When C16H10HgN4S4 (space group C2) (at p = 2 GPa) is calculated with HSE06+D3, the calculated smallest direct gap is 3.357 eV.
Measurements on SrS (NaCl type, Fm-3m) at ambient pressure find a smallest direct gap of 4.83 eV (single crystal, 2 K, direct gap at X point). When SrS (space group Pm-3m) (at 4.5 GPa) is calculated with SOGGA11-X, the calculated smallest direct gap is 4.593 eV.
When W3Se2Te4 (space group P3m1) (uniaxial ε_[1-100] = +1.6%, ε⊥ = 0) is calculated with LDA, the calculated smallest direct gap is 0.260 eV.
We ran r²SCAN on CsAcSe2 (space group P63/mmc) (in the CsAcTe2 lattice) and found that its calculated smallest direct gap is 2.704 eV.
We ran HSE06+D3(BJ) on AgH4C2N3Se2 (space group P21/c) and found that its calculated smallest direct gap is 3.118 eV.
When SnGe2SiSe8 (space group P-4) (-1% (100) biaxial strain) is calculated with LAK, the calculated smallest direct gap is 2.356 eV.
In the lab, CuN3 (I41/a) at ambient pressure shows a band gap of 4.17 eV. We ran DSH on CuN3 (space group I41/amd) (at p = 8 GPa) and found that its calculated smallest direct gap is 2.421 eV.
When NiPdSn2S6 (space group Cm) is calculated with SCAN0, the calculated smallest direct gap is 3.257 eV.
As measured, unstrained Pb4Ga4GeS12 (tetragonal, P-421c) has a band gap of 2.35 eV (approximate). When Pb4Ga4GeS12 (space group P-421c) (biaxially strained by +3.6% in the (001) plane, cell otherwise fixed) is calculated with GGA-PBEsol, the calculated smallest direct gap is 2.356 eV.
We ran HSE06+D3 on C10H16N2Se2 (space group P-1) (at p = 1 GPa) and found that its calculated smallest direct gap is 3.537 eV.
We ran HSE on Sr2CuO2I (space group R-3m) (-2.4% (0001) biaxial strain) and found that its calculated smallest direct gap is 4.140 eV, its energy relative to the unstrained cell is 9.436 meV/atom and its mean in-plane stress, positive in tension is -2.633 GPa.
When Sr2NiPdS4 (space group C2/m) (in the Sr2NiPdSe4 lattice) is calculated with evGW@r²SCAN, the calculated smallest direct gap is 1.413 eV.
We ran HSE on MgSnP2O8 (space group C2/m) (-0.5% biaxial strain in the (010) plane) and found that its calculated smallest direct gap is 5.014 eV.
When CaFeSi2O6 (space group C2/c) (no spin) is calculated with HSE, the calculated smallest direct gap is 4.658 eV.
When monoclinic benzene (C6H6) (+1.5% (001) biaxial strain) is calculated with HSE06+D3, the calculated smallest direct gap is 5.441 eV, the energy relative to the unstrained cell is -0.114 meV/atom and the mean in-plane stress, positive in tension is 0.131 GPa.
When SnSiN2 (space group Ima2) is calculated with AM05, the calculated smallest direct gap is 1.661 eV.
When ZrSnPt2Se8 (space group P1) (+2% (001) biaxial strain) is calculated with r²SCAN, the calculated smallest direct gap is 1.059 eV.
We ran CAM-B3LYP on Cu2ZnHfS4 (space group Pmn21) and found that its calculated smallest direct gap is 5.462 eV.
We ran GGA-PBEsol on SrCaTi4O10 (space group P1) (-3% biaxial strain in the (100) plane, other dimensions held) and found that its calculated smallest direct gap is 2.941 eV.
When reidite (ZrSiO4) (space group I41/a) is calculated with MS-PBEl, the calculated smallest direct gap is 4.675 eV.
We ran LDA on a 2D form of Hg6TeS3Se2 (biaxial strain ε∥ = +2.4%) and found that its calculated smallest direct gap is 0.436 eV.
We ran WC on Li2HCl (space group R-3m) (+1% biaxial strain in the (0001) plane) and found that its calculated smallest direct gap is 3.913 eV.
We ran GGA-PBEsol on SnSiO4 (space group Cc) (sheared by +3% between the [001] and [010] axes) and found that its calculated smallest direct gap is 3.192 eV.
When Zr3PtS6Se2 (space group P3m1) is calculated with HSE, the calculated smallest direct gap is 1.779 eV.